{"formula": "Nb3WC4 (11-20) surface", "sg": "R-3m, No. 166", "case": "thickness t = 6.3 Å", "xc": "r2SCAN+SOC", "calculated band gap [eV]": 0.00}
{"formula": "Sr2La4Sn3O2", "sg": "I4/mmm", "case": "(101) surface, 9.7 Å film", "xc": "HSE06", "calculated band gap [eV]": 0.29}
{"formula": "Ba3LaO4", "sg": "Pmn21", "xc": "PBEsol", "calculated band gap [eV]": 0.00}
{"formula": "SnS (001) surface", "sg": "P4/nmm, No. 129", "case": "thickness t = 11.5 Å", "xc": "HSE06", "calculated band gap [eV]": 1.43, "experiment": "bulk SnS (Pnma): band gap = 1.1 eV"}
{"formula": "TaCo4Al3 (100) surface", "sg": "I4/mmm, No. 139", "case": "thickness t = 6.1 Å", "xc": "HSE06", "calculated band gap [eV]": 0.00}
{"formula": "IrBiS (100) surface", "sg": "Pca21, No. 29", "case": "thickness t = 12.3 Å", "xc": "r2SCAN+rVV10+SOC", "calculated band gap [eV]": 0.15}
{"formula": "Nb2CN", "sg": "Cmc21", "xc": "HSE12s", "calculated band gap [eV]": 0.00}
{"formula": "gray tin (Sn)", "case": "(311) facet, film thickness: 5.9 Å, termination: H", "xc": "r²SCAN", "calculated band gap [eV]": 1.61, "experiment": "bulk Sn (α, Fd-3m): band gap = 0.0 eV (0 K)"}
{"formula": "Pd4AuSn (110) surface", "sg": "C2/m, No. 12", "case": "thickness t = 3.6 Å", "xc": "HSE06", "calculated band gap [eV]": 0.00}
{"formula": "CaPt2", "sg": "P63/mmc", "case": "(10-10) surface, 4.6 Å film", "xc": "r²SCAN", "calculated band gap [eV]": 0.00}
{"formula": "ScCuOS (11-20) surface", "sg": "R-3m, No. 166", "case": "thickness t = 9.0 Å", "xc": "HSE06", "calculated band gap [eV]": 2.17}
{"formula": "Pd2Zn5 (100) surface", "sg": "P4/mbm, No. 127", "case": "thickness t = 4.4 Å", "xc": "HSE06", "calculated band gap [eV]": 0.00}